First-principles data

We ran r2SCAN on a (2 1 0)-oriented surface of Ho2Al [No. 62] and found that its surface energy is 1.18 J/m2.
When CsPt9CuSiAs2 [No. 38] is calculated with r2SCAN, the density is 13.80 g/cm³, the energy above competing phases is 18 meV/atom, the cohesive energy is 5.14 eV/atom and the states at Fermi level is 0.46 per eV per atom.
When CrMnSi4 [P2] is calculated with r2SCAN, the density is 5.25 g/cm³ and the cohesive energy is 4.42 eV/atom.
When CsNdCuTe3 [P21/m] is calculated with optB86b-vdW (remark: 4f moments left out), the net moment is 0.00 μB/atom.
We ran r2SCAN+rVV10 on the (001) surface of Na2InAlSn4 [Cc] (remark: may be polar) and found that its surface energy is 0.71 J/m2.
When a (1 1 1)-oriented surface of Cu3Ga3Al4 [No. 229] is calculated with r2SCAN, the work function is 4.25 eV.
We ran r2SCAN on Ba2TaNb4O9 [No. 123] and found that its shear modulus is 117 GPa and its Young's modulus is 293 GPa.
We ran HSE06 on TiGe7O16 [No. 69] and found that its calculated band gap with spin-orbit coupling is 3.75 eV.